Calculations on Mg2MnTaO6 (magnesium manganese tantalum oxide) [P2_1/m] with r²SCAN+U yield a conduction-band effective mass of 2.00 m0.
Calculations on Sc4CuGaO (scandium copper gallium oxide) [Cmcm] with r²SCAN yield a Vzz(Cu) of 10.5 ×10²¹ V/m², a Cu quadrupolar asymmetry parameter ηQ of 0.01, an absolute value of eQV_zz/h at the copper nucleus of 55.6 MHz, a highest Cu NQR frequency of 27.8 MHz, a Vzz(Ga) of 0.97 ×10²¹ V/m² and a Ga quadrupolar asymmetry parameter ηQ of 0.26.
With r²SCAN+rVV10, we obtain for La5InTe8 (lanthanum indium telluride) [I-4] an energy above the ground-state hull of 20 meV per atom, an atomization energy per atom of 4.84 eV atom⁻¹, a mass density of 6.65 g/cm³ and a ΔHf (incl. SOC) of -1.699 eV atom⁻¹.
With r²SCAN, we obtain for the Pd-Ag-Ga compound Pd3Ag2Ga8 [P2/m] a formation energy per atom of -0.24 eV atom⁻¹.
With r²SCAN+U+rVV10, we obtain for MnOCl [P2_1/m] a density of states effective mass of holes of 6.8 m0, an effective density of states for holes at T = 300 K of 4.4e+20 cm⁻³ and an energy separation to the next valence band of the same spin of 0.41 eV.
Calculations on Sn4AsTeSe2 [P2/m] with r²SCAN+rVV10 yield an ε1 at 633 nm of -9.7 and an ε2 at 633 nm of 54.
Calculations on Mg4CdS5 [P3m1] with r²SCAN yield a K/μ of 3.00, a longitudinal sound velocity vL of 5.71 km/s, a shear sound velocity of 2.74 km/s, an average sound velocity of 3.08 km/s, a Debye temp. of 322 K and a glass limit of κ_lat of 0.77 W m⁻¹ K⁻¹.
Calculations on Ca2SiSe4 [Ama2] with r²SCAN+rVV10 yield an energy above the ground-state hull of 26 meV per atom, an atomization energy per atom of 4.39 eV atom⁻¹ and a mass density of 3.93 g/cm³.